r2SCAN gives AuCuSn$_2$ in No. 51 a mean density of states in a window of roughly ±0.2 eV centred on E$_F$ of 0.332 states/eV per atom.

PBEsol predicts that NbTlAlAs$_2$ in No. 115 has a mean density of states in a window of roughly ±0.2 eV centred on E$_F$ of 0.439 states/eV per atom.

PBEsol predicts that Hf$_2$ZrTiN$_4$ in No. 12 (shear strain of +3% between the [001] and [010] directions) has a mean density of states in a window of roughly ±0.2 eV centred on E$_F$ of 0.356 states/eV per atom, an E$_{strained}$ − E$_{unstrained}$ of 5.361 meV atom⁻¹ and a shear stress τ of 5.179 GPa.

PBEsol gives CuZn in No. 123 a mean density of states in a window of roughly ±0.2 eV centred on E$_F$ of 0.250 states/eV per atom, an average v$_F$ of 13.34 10⁵ m/s and a ΔE relative to the CuPt-type structure of -33.16 meV atom⁻¹.